DFT results

At the DFT (r2SCAN) level, IrLa2Ca (R3m, No. 160) (pressure: 6 GPa) shows an atomic volume of 31.2 Å³/atom.

At the PET-OMat-S (machine-learned potential) level, delafossite AlCuO2 (R-3m, No. 166) ((10-10) plane strained biaxially by +1.5%, remaining dimensions unchanged) shows a strain energy E_s of 6.671 meV/atom and an avg. in-plane stress (+ = tension) of 6.697 GPa.

At the SevenNet-l3i5 (machine-learned potential) level, Pt3Rh (Pmmm, No. 47) shows a ΔE relative to Pm-3m of -0.13 meV/atom.

At the DFT (r2SCAN) level, Al6As5Sb (P-4m2, No. 115) shows a formation enthalpy of -0.55 eV atom⁻¹.

At the PET-OMAD-S (machine-learned potential) level, WScLu5O12 (P1, No. 1) shows an atomic volume of 12.6 Å³/atom.

According to DFT (PBEsol), CoNi2Ru2 (Immm, No. 71) has a density of states within about 0.2 eV of the Fermi energy of 1.371 states/eV per atom, a spin polarization near E_F of -6.12 %, a Voigt–Reuss–Hill shear modulus of 135.2 GPa, a Young's modulus (Voigt–Reuss–Hill average) of 348.9 GPa, a maximum local spin moment of 0.809 μB and a Voigt-Reuss-Hill Poisson ratio ν_VRH of 0.290.

At the r2SCAN+SOC level, In3AuBa2 (Cm, No. 8) (pressure: 4 GPa) shows a density of states within about 0.2 eV of the Fermi energy of 0.676 states/eV per atom.

According to DFT (r2SCAN), Sr2CdO3 (Imm2) (+0.8% biaxial strain in the (001) plane) has a strain energy E_s of 1.180 meV/atom and an avg. in-plane stress (+ = tension) of 1.493 GPa.

At the DFT (r2SCAN) level, AgPSe (Pnma) shows a mass per unit volume of 5.308 g/cm^3, a mean NN distance of 2.291 Å, an a-axis lattice constant of 12.41 Å, a b-axis length of 3.652 Å, a lattice parameter c of 6.012 Å and a mean P-site bond distance (CN = 4) of 2.319 Å.

According to DFT (PBEsol), SnLiNaO3 (C2, No. 5) has a low-frequency dielectric constant of 8.3.

At the DFT (PBEsol) level, In2GaAl2P5 (I-4m2) shows a low-frequency dielectric constant of 12.3.

At the DFT (r2SCAN) level, Cd2SrCs2S4 (C2/m, No. 12) (remark: without LO-TO splitting) shows a highest optical phonon frequency at Γ of 290 cm⁻¹.

According to MS-PBEl, AlPS3Se (P1, No. 1) (+0.8% isotropic strain within the (001) plane) has a strain energy E_s of 0.165 meV/atom and an avg. in-plane stress (+ = tension) of 0.181 GPa.

At the r2SCAN+D3(BJ) level, GaS (R-3m, No. 166) (-1.5% uniaxial deformation along [0001], cell otherwise fixed) shows a mean NN distance of 2.327 Å, a shortest center-to-vertex distance in the S coordination polyhedron of 2.327 Å and a d_max from S to its first coordination shell of 2.327 Å.

According to LAK, InAl4As4Sb (R3m) (remark: doubtful: it includes the strain energy of another functional's geometry) has a formation enthalpy of -0.45 eV atom⁻¹.

According to DFT (PBEsol), Pt3NiTi (Cm, No. 8) has a formation enthalpy of -0.58 eV atom⁻¹.

According to DFT (PBEsol), NbSr2O4 (I4/mmm, No. 139) (pressure: 5 GPa) has a softest optical mode frequency at q = 0 (negative if unstable) of 101.0 cm⁻¹.

According to DFT (PBEsol), ZnBe3SeTe3 (Pm, No. 6) (-2% isotropic strain within the (100) plane) has a strain energy E_s of 7.909 meV/atom and an avg. in-plane stress (+ = tension) of -2.949 GPa.

At the DFT (PBEsol) level, In3AuAs2Te2 (P-4m2, No. 115) shows a formation enthalpy of -0.17 eV atom⁻¹.

According to PET-MAD-S 1.6 (machine-learned potential), CaCP2 (R-3m, No. 166) has a formation enthalpy of -0.15 eV atom⁻¹.

At the DFT (PBEsol) level, IrTi3Zr2 (R-3m, No. 166) (remark: without LO-TO splitting) shows a highest optical phonon frequency at Γ of 347 cm⁻¹.

At the DFT (r2SCAN) level, Au2BaP4 (Fddd, No. 70) (+2% isotropic strain within the (010) plane) (remark: without LO-TO splitting) shows a highest optical phonon frequency at Γ of 454 cm⁻¹.

At the DFT (PBEsol) level, CaGa2As2 (R-3m) shows a second-order elastic constant C44 of 40.13 GPa, a Voigt-Reuss-Hill Poisson ratio ν_VRH of 0.228, a polycrystalline longitudinal sound velocity of 4.831 km/s, a transverse elastic wave velocity in the polycrystal of 2.867 km/s and a Debye temperature from elastic wave velocities of 334.2 K.

According to SG4, ordered Al0.5Ga0.5Se (Cm, No. 8) (keeping the AlGaTe2 lattice) has a calculated smallest direct gap of 1.020 eV.